Computed values

Calculations on cubic SrCl2 with mBJ yield a computed maximum bandgap in the neighbourhood of the Fermi energy of 7.332 eV and a computed energy separation between the highest filled and lowest empty states of 7.332 eV. Experimentally, it has a band gap of 7.5 eV.
With DFT-PBE, we obtain for a neutral copper-site vacancy (V_Cu) in orthorhombic Al8Cu4Y [Immm, No. 71] (26-atom cell, from the pure elements) (remark: doubtful: it includes the strain energy of another functional's geometry) a ΔE_f of 0.8 eV.